Calculated properties

amorphous Ga-Zn oxide (Ga:Zn = 1:2), Zn atom (bonded to 4 O at 1.93 to 2.02 Å), defect-free, quenched sample 7; LAK on r²SCAN geometries (remark: such values missed their lab check; a learned potential made the glass); ⁶⁷Zn C_Q -14.4 MHz
amorphous In-Zn oxide (In:Zn = 1:2), Zn atom (bonded to 4 O; 3.06 Å from the defect) at an O vacancy (charge 0; the missing O was bonded to 2 In and 2 Zn; nearest metals In at 1.8 Å, Zn at 1.8 Å, Zn at 2.5 Å, In at 2.7 Å and Zn at 3.1 Å); LAK on r²SCAN geometries (remark: such values missed their lab check; a learned potential made the glass; the sign means little, as η is near 1); ⁶⁷Zn C_Q -16.3 MHz